Calculated properties

Mg3Al2 (space group Cmmm) was studied in DFT-r2SCAN, where its σ_abs/V for a small spherical nanoparticle in water at λ = 400–700 nm equals 5.7 μm²/μm³ and its σ_abs/V for a small spherical nanoparticle in water at λ = 700–1350 nm equals 1.2 μm²/μm³.

Within DFT-r2SCAN, LaAgO3 (space group Pbcm) is found to have a n(Ag 4d) per atom summed over filled states of 9.0, an occupied Ag 4d band center relative to the valence band maximum of -4.18 eV, a n(La 5d) per atom summed over filled states of 1.1, an occupied La 5d band center relative to the valence band maximum of -2.34 eV, a n(La 4f) per atom summed over filled states of 0.2 and an occupied La 4f band center relative to the valence band maximum of -1.19 eV.